Ge segregated at the Σ3 (112)[1-10] symmetric tilt grain boundary in fcc Ir, 1 solute atom per 0.72 nm² by r2SCAN meta-GGA (remark: not checked against measurements) -> surface binding energy of the solute relative to a substitutional site in bulk Ir, negative for binding, for the site inherited from the cleaved boundary -2.25 eV